We ran r2SCAN+rVV10 on SrYCuTeSe2 (space group Cmcm) and found that its energy above the ground-state hull is 31 meV atom⁻¹, its atomization energy per atom is 4.71 eV atom⁻¹, its volumetric mass density is 5.48 g/cm³ and its formation energy per atom including spin-orbit coupling is -1.652 eV atom⁻¹.